Computed values

The reaction AlEt3 → AlEt2* + Et* (AlEt3 = triethylaluminium) at a full inhibitor layer of aniline (bound by aniline → C6H6N* + ½ H2; 2.7 per nm²) on clean (110) surface of tungsten (1.48 nm² supercell) was studied in r2SCAN+rVV10 (remark: an unconfirmed saddle), where its reacting Al-C distance at the transition state equals 2.15 Å, its reacting Al-W distance at the transition state equals 2.99 Å and its reacting C-W distance at the transition state equals 2.73 Å.